First-principles data

| Compound | Space group | System | Method | Remark | Result | lab value |
|---|---|---|---|---|---|---|
| (010)-oriented monoclinic NaOH surface | - | 5.1 Å thick | r2SCAN | - | surface energy 0.57 J/m² | - |
| Al2PAs | Cm | (010) surface, 6.0 Å film | PBE | - | electron affinity 5.08 eV | - |
| Zr5Bi3As | P63/mcm | - | r2SCAN | - | density of states within about 0.4 eV of the Fermi level 0.572 states/eV per atom | - |
| (100)-oriented Ga2Al3P2As3 surface | Imm2 | 4.0 Å thick | PBE+D3(BJ) | doubtful: it includes the strain energy of another functional's geometry | surface energy 0.80 J/m² | - |
| ordered MoS1.5Se0.5 | Pm | two-dimensional (2D) nanosheet, thickness 1 layer | r2SCAN | doubtful | electron affinity 4.06 eV | - |
| hcp Ru | - | - | PBEsol | - | density of states within about 0.2 eV of the Fermi level 0.763 states/eV per atom; mean Fermi velocity 7.008 10⁵ m/s | - |
| WTaO4 | P-421m | (100) surface, 9.9 Å film | r2SCAN | - | electron affinity 5.01 eV | - |
| Ni3Sn2Bi2 | C2/m | (001) surface, 5.2 Å film | PBEsol | - | density of states within about 0.2 eV of the Fermi level 0.573 states/eV per atom | - |
| (0001)-oriented β-Si3N4 surface | P63/m | 7.3 Å thick | r2SCAN | - | computed band gap 2.29 eV | bulk Si3N4 (amorphous): band gap 5.0 eV (stoichiometric) |
| (100)-oriented La2Sb surface | I4/mmm | 7.0 Å thick | PBE | - | surface energy 0.79 J/m² | - |
| Ge3Si3N8 | R3 | O substituting for N (next to 3 Ge), 1 in 16 | LDA | doubtful: it includes the strain energy of another functional's geometry | substitution energy -0.17 eV | - |
| (110)-oriented ordered Ge0.5Si0.5O2 surface | C2221 | 15.0 Å thick | PBEsol | - | computed smallest direct gap 4.067 eV | - |
| ScNbP2Br2 | Pm | sheet, 2 layers | HSE03 | doubtful | ionization potential 5.99 eV | - |
| Pb3SSeTe | I4mm | - | HSE06 | - | computed band gap 0.63 eV | - |
| ordered MoSe1.4Te0.6 | Cm | two-dimensional (2D) nanosheet, thickness 1 layer | PBE+D3(BJ) | - | mean distance to the nearest neighbour 2.565 Å; height between the outermost atoms 3.601 Å; lattice constant a 3.344 Å; lattice constant b 28.89 Å | - |
| SnGeSi4O12 | C2 | - | rigid-ion Morse (force field) | - | bulk modulus 30 GPa | - |